First-principles data

- BiGaAl2S6 (space group C2/c, #15): DFT-HSE06 calculated least direct gap 3.02 eV, calculated band gap with spin-orbit coupling 2.37 eV, calculated least direct gap with spin-orbit coupling 2.39 eV
- BiPdSbO6 (space group P312, #149): DFT-HSE06 calculated least direct gap 2.59 eV, calculated band gap with spin-orbit coupling 1.61 eV, calculated least direct gap with spin-orbit coupling 2.29 eV
- K3Cu3Ta2Se8 (space group C2/c, #15): DFT-HSE06 calculated least direct gap 2.82 eV, calculated band gap with spin-orbit coupling 2.67 eV, calculated least direct gap with spin-orbit coupling 2.78 eV
- FeU2S5 (space group C2/c): DFT-HSE06 calculated least direct gap 1.85 eV
- Rb6(PF6)F6 (space group R-3, #148): DFT-HSE06 calculated least direct gap 0.12 eV
- Li2PuSnBr8 (space group P-1, #2): DFT-HSE06 calculated least direct gap 0.91 eV
- Ac3TaO7 (space group Cmcm): DFT-HSE06 calculated least direct gap 5.12 eV, calculated band gap with spin-orbit coupling 4.88 eV, calculated least direct gap with spin-orbit coupling 4.95 eV
- Li4CaBi2 (space group R-3m, #166): DFT-r2SCAN calculated least direct gap 1.47 eV, calculated band gap with spin-orbit coupling 0.36 eV
- BiMnWO6 (space group Cc, #9): DFT-HSE06 calculated least direct gap 2.72 eV, calculated band gap with spin-orbit coupling 2.57 eV
- CaBeB2O5 (space group P21/c): GW (G0W0@r2SCAN) calculated least direct gap 9.19 eV, quasiparticle weight at valence top 0.81, quasiparticle weight at conduction bottom 0.86
- C14H11LiO4 (space group P-1): DFT-HSE06 calculated least direct gap 4.47 eV, calculated band gap with spin-orbit coupling 4.44 eV
- CsHgScCl6 (space group P312, #149): r2SCAN+rVV10 calculated least direct gap 3.15 eV, calculated band gap with spin-orbit coupling 3.11 eV
- Ba3Ce2ZrAs6 (space group C2/m, #12): DFT-HSE06 calculated least direct gap 0.96 eV, calculated band gap with spin-orbit coupling 0.51 eV
- YbYAgS3 (space group C2/m): DFT-HSE06 calculated least direct gap 0.84 eV, calculated band gap with spin-orbit coupling 0.36 eV, calculated least direct gap with spin-orbit coupling 0.36 eV
- In2Ge2O7 (space group Fd-3m, #227): GW (G0W0@r2SCAN) calculated least direct gap 3.53 eV, quasiparticle weight at valence top 0.77, quasiparticle weight at conduction bottom 0.84, calculated band gap with spin-orbit coupling 3.44 eV, calculated least direct gap with spin-orbit coupling 3.52 eV; vs experimental value: In2Ge2O7 (C2/m): band gap = 4.43 eV
- Pb2NiPuO8 (space group Cmmm, #65): r2SCAN+U calculated least direct gap 1.54 eV, calculated band gap with spin-orbit coupling 1.40 eV
- SrBAsO5 (space group P3121, #152): DFT-HSE06 calculated least direct gap 5.52 eV, calculated band gap with spin-orbit coupling 5.52 eV
- KEu(CO3)2 (space group C2/c, #15): DFT-HSE06 calculated least direct gap 2.73 eV
- K3ErY2Se6 (space group C2/m): DFT-HSE06 (remark: 4f levels left out) calculated least direct gap 3.30 eV
- C6H16N2O7P2Zn (space group P-1): DFT-HSE06 calculated least direct gap 7.00 eV, calculated band gap with spin-orbit coupling 6.84 eV
- CsKSiTeS2 (space group C2/m, #12): DFT-HSE06 calculated least direct gap 3.09 eV, calculated band gap with spin-orbit coupling 2.81 eV, calculated least direct gap with spin-orbit coupling 2.96 eV
- EuSb2O4Cl (space group P4/mmm, #123): DFT-HSE06 calculated least direct gap 2.11 eV
- Ba2InTaO6 (space group Fm-3m, #225): DFT-HSE06 calculated least direct gap 5.93 eV, calculated band gap with spin-orbit coupling 5.84 eV, calculated least direct gap with spin-orbit coupling 5.84 eV
- Rb5KO3 (space group P2/m, #10): DFT-HSE06 calculated least direct gap 2.83 eV, calculated band gap with spin-orbit coupling 2.79 eV
- BaSr3S4 (space group Cmmm, #65): DFT-HSE06 calculated least direct gap 3.30 eV, calculated band gap with spin-orbit coupling 3.27 eV
- MgCd2UO6 (space group P21/c, #14): DFT-HSE06 calculated least direct gap 3.54 eV, calculated band gap with spin-orbit coupling 3.32 eV, calculated least direct gap with spin-orbit coupling 3.34 eV
- Li6MnFe2O6 (space group C2/m): DFT-HSE06 calculated least direct gap 3.27 eV
- Ag2HgGeTe2Se2 (space group C2): DFT-HSE06 calculated least direct gap 0.58 eV, calculated band gap with spin-orbit coupling 0.43 eV, calculated least direct gap with spin-orbit coupling 0.43 eV
- C12H12N2O3S (space group P-1, #2): DFT-HSE06 calculated least direct gap 2.46 eV, calculated band gap with spin-orbit coupling 2.45 eV
- Ni2VBO6 (space group Pnma, #62): DFT-HSE06 calculated least direct gap 3.00 eV
- LiZnAsS4 (space group I-4): DFT-HSE06 calculated least direct gap 3.41 eV, calculated band gap with spin-orbit coupling 3.12 eV
- Ca2(HF)2(AsF6)(HF2)2F (space group P4322, #95): DFT-HSE06 calculated least direct gap 8.00 eV, calculated band gap with spin-orbit coupling 8.00 eV